r2SCAN run on Y6AgIn (I4/mmm) finished: shear modulus = 29.9 GPa, Young's modulus = 75.0 GPa, Poisson ratio = 0.25, density = 5.35 g/cm³, hydrostatic bulk modulus = 50.6 GPa, universal anisotropy index = 1.0
r2SCAN run on Sc₂PtAl₃ (P6₃/mmc, hexagonal) finished: shear modulus = 84.4 GPa, Young's modulus = 205 GPa, Poisson ratio = 0.22, density = 5.86 g/cm³, hydrostatic bulk modulus = 121 GPa, universal anisotropy index = 0.03
r2SCAN run on NbMnFeSn (F4̄3m, cubic) finished: shear modulus = 72.0 GPa, Young's modulus = 183 GPa, Poisson ratio = 0.27, density = 8.64 g/cm³, hydrostatic bulk modulus = 135 GPa, universal anisotropy index = 0.69
r2SCAN run on Pt₇SnSi₂ (I4/mmm, tetragonal) finished: shear modulus = 67.6 GPa, Young's modulus = 184 GPa, Poisson ratio = 0.36, density = 16.2 g/cm³, hydrostatic bulk modulus = 223 GPa, universal anisotropy index = 0.89
r2SCAN run on Ta₅Nb₄Pd (P4/mmm, tetragonal) finished: shear modulus = 52.5 GPa, Young's modulus = 144 GPa, Poisson ratio = 0.38, density = 13 g/cm³, hydrostatic bulk modulus = 194 GPa, universal anisotropy index = 0.10
r2SCAN run on YNi4As2 (P42/mnm) finished: shear modulus = 69.4 GPa, Young's modulus = 182 GPa, Poisson ratio = 0.31, density = 8.10 g/cm³, hydrostatic bulk modulus = 160 GPa, universal anisotropy index = 0.17
r2SCAN run on PrP3O9 (C2221) finished: shear modulus = 30.7 GPa, Young's modulus = 80.9 GPa, Poisson ratio = 0.32, density = 3.52 g/cm³, hydrostatic bulk modulus = 71.2 GPa, universal anisotropy index = 2.1
r2SCAN run on YB₅O₉ (P2₁/c, monoclinic) finished: shear modulus = 59.0 GPa, Young's modulus = 146 GPa, Poisson ratio = 0.24, density = 3.44 g/cm³, hydrostatic bulk modulus = 91.0 GPa, universal anisotropy index = 0.85
r²SCAN+U run on YMoO₄ (C2/c, monoclinic) finished: shear modulus = 75.3 GPa, Young's modulus = 196 GPa, Poisson ratio = 0.30, density = 5.65 g/cm³, hydrostatic bulk modulus = 160 GPa, universal anisotropy index = 0.16
r2SCAN run on SrSi₆N₈ (Imm2, orthorhombic) finished: shear modulus = 109 GPa, Young's modulus = 268 GPa, Poisson ratio = 0.22, density = 3.47 g/cm³, hydrostatic bulk modulus = 161 GPa, universal anisotropy index = 0.24
r2SCAN run on Ru₂Pt (I4/mmm, tetragonal) finished: shear modulus = 178 GPa, Young's modulus = 446 GPa, Poisson ratio = 0.26, density = 15.6 g/cm³, hydrostatic bulk modulus = 306 GPa, universal anisotropy index = 0.23
r2SCAN run on HfNi₄Al₃ (R3̄m, rhombohedral) finished: shear modulus = 59.3 GPa, Young's modulus = 159 GPa, Poisson ratio = 0.34, density = 7.99 g/cm³, hydrostatic bulk modulus = 171 GPa, universal anisotropy index = 1.6
r2SCAN run on Mg₂Ni₃Zn (P6₃/mmc, hexagonal) finished: shear modulus = 50.0 GPa, Young's modulus = 132 GPa, Poisson ratio = 0.32, density = 5.99 g/cm³, hydrostatic bulk modulus = 122 GPa, universal anisotropy index = 0.05
r2SCAN run on SrPdAu₁₁ (C2/m, monoclinic) finished: shear modulus = 23.5 GPa, Young's modulus = 66.4 GPa, Poisson ratio = 0.41, density = 15.7 g/cm³, hydrostatic bulk modulus = 122 GPa, universal anisotropy index = 1.0
r2SCAN run on PdAu2Zn (P4/mmm) finished: shear modulus = 51.4 GPa, Young's modulus = 139 GPa, Poisson ratio = 0.35, density = 14.9 g/cm³, hydrostatic bulk modulus = 158 GPa, universal anisotropy index = 0.47
r2SCAN run on LaIr₂Ga₂ (I4/mmm, tetragonal) finished: shear modulus = 60.4 GPa, Young's modulus = 157 GPa, Poisson ratio = 0.30, density = 11.7 g/cm³, hydrostatic bulk modulus = 127 GPa, universal anisotropy index = 0.11
r2SCAN run on YRuRh₂B (P4/mmm, tetragonal) finished: shear modulus = 110 GPa, Young's modulus = 278 GPa, Poisson ratio = 0.27, density = 9.28 g/cm³, hydrostatic bulk modulus = 201 GPa, universal anisotropy index = 0.29
r2SCAN run on CaV₂TeO₈ (C2/m, monoclinic) finished: shear modulus = 32.1 GPa, Young's modulus = 81.7 GPa, Poisson ratio = 0.27, density = 3.72 g/cm³, hydrostatic bulk modulus = 51.7 GPa, universal anisotropy index = 1.1
r2SCAN run on VMn₂B₄ (Immm, orthorhombic) finished: shear modulus = 221 GPa, Young's modulus = 516 GPa, Poisson ratio = 0.16, density = 5.94 g/cm³, hydrostatic bulk modulus = 255 GPa, universal anisotropy index = 0.08
r2SCAN run on G-phase Zr₆Ni₇Al₁₆ finished: shear modulus = 101 GPa, Young's modulus = 244 GPa, Poisson ratio = 0.21, density = 5.32 g/cm³, hydrostatic bulk modulus = 142 GPa, universal anisotropy index = 0.11
r2SCAN run on Fe₂NbSi (Fm3̄m, cubic) finished: shear modulus = 105 GPa, Young's modulus = 268 GPa, Poisson ratio = 0.27, density = 7.71 g/cm³, hydrostatic bulk modulus = 197 GPa, universal anisotropy index = 0.03
r2SCAN run on W₂Ir₃Ga (P4/mmm, tetragonal) finished: shear modulus = 162 GPa, Young's modulus = 414 GPa, Poisson ratio = 0.28, density = 19.3 g/cm³, hydrostatic bulk modulus = 311 GPa, universal anisotropy index = 0.41
r2SCAN run on ScTi₃Rh₄ (P4/mmm, tetragonal) finished: shear modulus = 49.0 GPa, Young's modulus = 135 GPa, Poisson ratio = 0.38, density = 8.20 g/cm³, hydrostatic bulk modulus = 184 GPa, universal anisotropy index = 0.38
r2SCAN run on Ti₂CrNiRh₂Al₂ (P4̄m2, tetragonal) finished: shear modulus = 80.4 GPa, Young's modulus = 209 GPa, Poisson ratio = 0.30, density = 7.09 g/cm³, hydrostatic bulk modulus = 173 GPa, universal anisotropy index = 1.2